When ordered Na0.5Li0.5LuO2 (#166) is calculated with r2SCAN, harmonic, the r2SCAN wavenumber of the lowest Γ-point optical phonon (negative when imaginary) is 46 1/cm, the r2SCAN frequency of the highest-lying Γ phonon before the LO-TO correction is 555 1/cm, the softest cell-doubling zone-boundary phonon in r2SCAN (imaginary frequencies given as negative) is 29 1/cm, the largest imaginary phonon frequency (r2SCAN, given as negative, 0 if none) is -25 1/cm and the maximum phonon frequency (r2SCAN) is 577 1/cm.
When NaLaNb4O12 (#139) is calculated with r2SCAN meta-GGA, the magnetization M is 0.00 μ_B/atom.
We ran r2SCAN meta-GGA on ordered In1.5Al0.5HTe2 (#10) and found that its formation enthalpy is -0.33 eV/atom.
We ran DFT (PBE) on GdGaAl (#187) (compare: mixture) and found that its DFT-PBE energy gap Eg is 0.00 eV.